First-principles data

Task: estimate the HISS result for N_O in monoclinic zirconium oxide (P2₁/c) (oxygen site having 3 zirconium neighbours, mean distance 2.09 Å, excess of spin-up over spin-down worth 1 μB at charge +2 and 0 μB at charge +1, charge +1 relaxed to a metastable form) (remark: it has rearranged away from the named sites; one charge is never the lowest (negative U); the host also self-traps holes; such barriers missed their lab check, and real ones can be far lower).
Answer: Marcus capture barrier (hole capture at charge +1) 0.25 eV

Task: estimate the r²SCAN result for the C_Si-Crᵢ associate in elemental silicon-I (net magnetization 5 μB (q = +1), 4 μB (q = 0), metastable geometry for q = 0) (remark: the pair isn't bound at some charges; such barriers missed their lab check, and real ones can be far lower).
Answer: Marcus capture barrier (electron capture at charge +1) 0.03 eV, classical capture barrier from the configuration-coordinate curves (hole capture at charge 0) 0.53 eV and Marcus capture barrier (hole capture at charge 0) 0.68 eV

Task: estimate the DD-r²SCAN result for P on C's site next to a vacancy of C in 4H-SiC (P63mc) (on the quasi-cubic site of C and the quasi-cubic site of C, net spin 0 μB at charge +3 and 1 μB at charge +2) (remark: the pair isn't bound at some charges; such barriers missed their lab check, and real ones can be far lower).
Answer: Marcus capture barrier (electron capture at charge +3) 1.62 eV, classical capture barrier from the configuration-coordinate curves (hole capture at charge +2) 0.08 eV and Marcus capture barrier (hole capture at charge +2) 0.07 eV

Q: What does DD-r²SCAN give for Zn_Ga in monoclinic gallia (gallium site having 4 oxygen neighbours, mean distance 1.84 Å, excess of spin-up over spin-down worth 2 μB at charge +1 and 1 μB at charge 0, charge 0 relaxed to a metastable form) (remark: the host also self-traps holes; such barriers missed their lab check, and real ones can be far lower)?
A: The Marcus capture barrier (hole capture at charge 0) is 0.00 eV.